We ran ωB97M(2) with measured sublimation enthalpies on the reaction Ni(acac)2(g) → Ni(s) + 5/2 C2H4(g) + 4 CO(g) + CH4(g) (acac: acetylacetonate) (remark: the same calculation in ωB97M-V missed its lab check) and found that its reaction enthalpy ΔH at T = 298 K is 4.17 eV.
When In at the coincidence-site-lattice interface Ru(0001)/β-Si3N4(0001) (A = 1.58 nm² per solute, coincidence lattice of 25:3 surface meshes, azimuthal rotation 30°, Si3N4 strained by 2.6% and 2.6%) is calculated with RPBE (remark: not checked against measurements; an idealized interface, with no sites tried inside the Si3N4), the energy change on moving the solute from a substitutional site in bulk Ru to the most stable segregation site is -1.54 eV.
When an interstitial In atom (In_i) in rhombohedral LaAlO3 (space group #167) (in the lowest-energy configuration along its migration path) is calculated with r2SCAN (remark: rough, as the host's stress is far from linear; depends on the cell's size; a rival form or path lies close; not checked against measurements), the relaxation volume at charge +1, Fermi level at the top of the valence band is 31.7 Å³ and the defect relaxation volume in charge state +1 at EF = E_CBM is 30.8 Å³.
We ran rev-vdW-DF2 on CH2CH2OH adsorbed on Mo(110) precovered with 2.3 acac per nm² (1.75 nm² cell, acac: acetylacetonate) (remark: this method missed its lab check on clean surfaces; the layer has a lower arrangement that the search missed) and found that its reaction energy to form it from the gases CH4, H2O and H2 is 1.28 eV.
We ran r2SCAN+rVV10 on the reaction Zr* + 4 F* + 2 HNMe2(g) → Zr vacancy + ZrF2(NMe2)2(g) + 2 HF(g) at a top Zr atom (originally bonded to 6 F) on β-ZrF4 (-111) surface (1.80 nm² supercell) (remark: this method missed its lab check on which materials etch) and found that its total reaction energy per atom removed is 5.06 eV.
We ran r2SCAN+rVV10 on the band of the antisymmetric N-H stretch of hydrogen-bonded NH2 bonded to Hf and Si (mixed with the N-H stretch of weakly hydrogen-bonded NH2 bonded to Hf and Si; one mode per cell) at the reacting site after the step N-H* + HfI4 → N-HfI3* + HI on β-Si3N4(0001) functionalized with NH2 at 6.0/nm² and NH at 6.0/nm² (1.5 nm² surface cell) (remark: the product may have lower forms) and found that its mean bond distance of the stretching bonds is 1.017 Å, its Cartesian interatomic force constant along the bond is 39.4 eV/Å², its relative weight of the specified vibration in the band is 53 % and its length of the H···I or H···N hydrogen bond is 2.55 Å.
When the gas-phase dissociative electron attachment e⁻ + MgCp(vinyl) → MgCp + C2H3⁻ is calculated with ωB97M-V//ωB97X-D3(BJ) (remark: not checked against measurements), the thermochemical threshold at 0 K is 2.49 eV.
We ran ωB97M-V/SMD//B3LYP-D4 with 12 explicit outer waters on the aqueous half-reaction [Sn(C2O4)(OH)3(H2O)]⁻ + 2 H⁺ + 2 e⁻ ⇌ [Sn(C2O4)(OH)(H2O)]⁻ + 2 H2O (ligand, in any protonation state: oxalate) (remark: the method's mean absolute error on like measurements is 0.19 V) and found that its E⁰ vs. standard hydrogen electrode is 0.09 V.
When the reaction Ru(chd)(CO)3* → Ru(CO)3* + chd* on Ru(10-15) precovered with 5.9 O per nm² (1.69 nm² cell, chd: 1,3-cyclohexadiene) is calculated with harmonic transition-state theory on RPBE//rev-vdW-DF2 (remark: a ligand is bound by another atom than usual; the layer rearranges into a higher form than its reference, and a lower one may exist; an adsorbed state may be short-lived; the barrier may be far too high, as the path may not begin at the reactant's lowest pose; the search may have missed a lower arrangement of the layer; DFT didn't follow the whole path; may be too fast, as any rise to the separated fragments isn't counted; the reactant is unbound in this method, so this means little), the log10 k_fwd (s⁻¹) at 200 °C is 1.3, the log10 k_fwd (s⁻¹) at 300 °C is 3.6 and the log10 k_fwd (s⁻¹) at 400 °C is 5.2.
We ran r2SCAN on r2SCAN+rVV10 geometries on an O atom (in C4H10AlO3; bonded to O and C; accepting an H bond from O) of the adsorbed product of the step O-AlEt2* + O3 → O-AlEt(CH2CH2-OOOH)* (earlier: AlEt3 monomer binds at O-H and loses Et as C2H6) on α-Al2O3 (0001) (hydroxylated, bridging OH: 15.3 nm⁻²) (adsorption density 0.73 nm⁻²) (remark: the product may have lower forms; less sure, as electrons probably drifted into a level that the hole pulls down) and found that its Bader charge on core-ionised O, counting the hole's positive charge is -0.32 e and its adsorbate Bader electron gain in the core-hole state (overstates charge transfer) is 0.15.
When an In atom (with a share of the trapped electrons; neighbours O at 2.09, 2.10 and 2.18 Å; nearest metal In at 2.96 Å; 3.32 Å from the defect) at interstitial H (charge -1; as a hydroxyl; nearest metals Zn at 2.6 Å, Zn at 2.6 Å, In at 2.7 Å, In at 2.7 Å and Zn at 3.0 Å) in a-In-Zn-O (cation ratio In:Zn = 1:1) is calculated with LAK ΔSCF on r2SCAN geometries (remark: not checked against measurements; a learned potential made the glass; it may ionize in a larger cell; metals trap two of the electrons, and in HSE06 such forms are almost never as stable as charge +1; includes a lasting rearrangement of the glass; without the cell's charged background, about 0.2 eV higher per unit of positive charge), the In 3d core-level binding energy shift relative to the In average in the defect-free film is -0.64 eV.
When CH2OH adsorbed on Ir(111) precovered with 1.9 hfac per nm² (1.61 nm² cell, hfac: hexafluoroacetylacetonate) is calculated with r2SCAN+rVV10//rev-vdW-DF2 (remark: the same calculation in rev-vdW-DF2 missed its lab check on clean surfaces; the clean surface's cell may differ in width), the change in adsorbate binding energy from the clean surface (positive = weakened, negative = strengthened) is -0.05 eV.
We ran LAK on r2SCAN geometries on an O atom (bonded to 1 In and 3 Zn at 1.91 to 2.10 Å) in amorphous phase of In-Ga-Zn-O with 1:1:4 cation stoichiometry (defect-free quenched configuration #6) (remark: such values missed their lab check; a learned potential made the glass) and found that its oxygen-17 quadrupolar coupling C_Q is 3.36 MHz.
We ran RPBE on P GB diffusion in fcc Rh (along the Σ3(112)[1-10] STGB) (remark: the same calculation in r2SCAN missed its lab check) and found that its ΔE for moving the solute from its most stable bulk Rh site to the segregation site (negative = downhill) is -1.41 eV.
When Ir interstitial in a-ZrSiO4 (charge state 0, averaged over cells) is calculated with PBEsol on r2SCAN geometries (remark: not checked against measurements; a learned potential made the glass; a lower path may be missing), the ΔE‡ for 10 Å migration from the lowest-energy site is 2.47 eV.
We ran r2SCAN on an O atom (bonded to 1 In, 1 Ga and 1 Zn; 2.20 Å from the defect) at interstitial H (charge -1; as H on metal; nearest metals Zn at 1.6 Å, Zn at 1.7 Å, Ga at 2.5 Å, Zn at 2.5 Å and Ga at 3.0 Å) in amorphous phase of In-Ga-Zn-O with 2:1:3 cation stoichiometry (remark: not checked against measurements; a learned potential made the glass; usually not the lowest form at this charge; without the cell's charged background, about 0.2 eV higher per unit of positive charge; with the core hole its sign may differ) and found that its O 1s XPS binding energy shift (initial-state approximation) referenced to the mean of all O sites in the defect-free film is -0.45 eV and its defect-induced initial-state shift in the O 1s binding energy of the same atom is -0.26 eV.